With r2SCAN+rVV10, we obtain for the reaction O-TiCl3* + H2O → O-TiCl2(OH)* + HCl (co-reactant's ligand exchange; following O-H* + TiCl4 → O-TiCl3* + HCl; the grafted Ti is bonded to two O of the surface) on monoclinic HfO2(-111) bearing 2.3 terminal OH and 2.3 bridging OH per nm² (hydroxylated) (A_cell = 1.31 nm²) (remark: the saddle covers only part of the step; charges from the smooth valence density) a Bader partial charge q of the Ti reaction center in the transition state of 2.17 e, a Bader partial charge q of the Cl reaction center in the transition state of -0.73 e, a Bader partial charge q of the O reaction center in the transition state of -1.32 e and a Bader partial charge q of the H reaction center in the transition state of 0.66 e.